With RPBE//r2SCAN+rVV10, we obtain for the reaction Al(CH3COO)2* + F* + CH3COOH(g) → Al(CH3COO)3* + HF(g) at a top Al atom (originally bonded to 3 F and 3 O) on fluorinated α-Al2O3(0001), with 10.2 F per nm² (in a rebuilt form of the surface, 1.37 nm² cell) (remark: not checked against measurements; the surface has many rebuilt forms, and lower ones may exist) a ligand uptake energy (negative = exothermic) of 0.78 eV.

Calculations on the reaction ZrCl* + F* + SiCl4(g) → ZrCl2* + SiFCl3(g) at a top Zr atom (originally bonded to 6 F; already out on the surface, 6.4 Å from its lattice site) on fluorinated (-111) surface of monoclinic ZrO2 with 18.0 F atoms per nm² (on a reconstructed surface, cell area 1.33 nm²) with ωB97M-V//r2SCAN+rVV10 (remark: not checked against measurements; the surface has many rebuilt forms, and lower ones may exist; the surface is metastable, as it has a lower form) yield a ligand uptake energy (negative = exothermic) of -0.26 eV.

With RPBE//r2SCAN+rVV10, we obtain for the reaction Ga* + F* + SiH4(g) → GaH* + SiH3F(g) at a top Ga atom (originally bonded to 5 F) on GaF3(01-12) at its fivefold site (in-plane supercell area: 2.01 nm2) (remark: not checked against measurements; a state may be metastable) a ligand uptake energy (negative = exothermic) of -0.12 eV.

With ωB97M-V//r2SCAN+rVV10, we obtain for the reaction ZrH2* + F* + H2(g) → ZrH3* + HF(g) at the added Zr atom (originally bonded to 6 F) on β-ZrF4(100) with one added ZrF4 unit (1.54 nm² cell) (remark: not checked against measurements) a ligand uptake energy (negative = exothermic) of 2.03 eV.

Calculations on the reaction Al(C2H5)2* + F* + Zn(C2H5)2(g) → Al(C2H5)3* + ZnF(C2H5)(g) at a top Al atom (originally bonded to 5 F) on α-AlF3(11-20) (1.39 nm² cell) with ωB97M-V//r2SCAN+rVV10 (remark: not checked against measurements; a state may be metastable) yield a ligand uptake energy (negative = exothermic) of 1.36 eV.